amorphous SiO2 with 4.1 OH per nm², etch step (*O)3Si(OH) + FNO(g) → (*O)3SiF + OH(NO)(g) (FNO replacing OH), at a site where one Si atom starts bonded to O at 1.59, O at 1.61, O at 1.64, O at 1.65 Å, 1.45 nm² cell | RPBE//r²SCAN+rVV10 (remark: not checked against measurements; one patch of a glass that a learned potential made; one site of one small amorphous model; the surface is metastable, as it has a lower form) | adsorption energy before reaction (negative if bound) -0.14 eV | reaction energy (from the separated reactants to the separated products) -0.51 eV | reaction energy (from the separated reactants to the adsorbed products, before desorption) -0.33 eV | desorption energy of the gaseous product -0.18 eV
adsorbate-free Si(001)-(2×1), reaction Ge2H6(g) → Ge2H5* + H* (dissociative adsorption) at the two atoms of one dimer (bare Si and bare Si), surface supercell of 2.36 nm² | RPBE//r²SCAN+rVV10 (remark: not checked against measurements) | adsorption energy before reaction (negative if bound) 0.05 eV | reaction energy (from the separated reactants to the product) -1.83 eV